Simulation summary

PET-OMat-S (machine-learned potential) run on ScPtCu [I4mm], (100) surface, 8.4 Å film finished: surface energy = 1.64 J m⁻²